[PBE] Ca2ScNbO6 in P4/mmm (remark: doubtful): conduction-band effective mass = 0.44 m₀
[PBE] ZrTiO4 in P2/c, +1% biaxial strain in the (010) plane: conduction-band effective mass = 0.75 m₀
[PBEsol] Sc3In2N5 in Immm, no. 71 (remark: doubtful): conduction-band effective mass = 0.46 m₀
[PBEsol] In4GaSc3N8 in P3m1, no. 156: conduction-band effective mass = 0.18 m₀
[rev-vdW-DF2] BaSnO2 in P4/nmm: conduction-band effective mass = 0.87 m₀
[LDA] H2O in P4_2nm, no. 102, under uniaxial strain of +1.2% in the [001] direction: conduction-band effective mass = 0.42 m₀
[PBEsol] Y6ScInN8 in C2/m, no. 12, under uniaxial strain of +4.5% in the [100] direction (remark: doubtful): conduction-band effective mass = 0.26 m₀
[PBE] Sb3V3N8 in Pm, no. 6: conduction-band effective mass = 1.28 m₀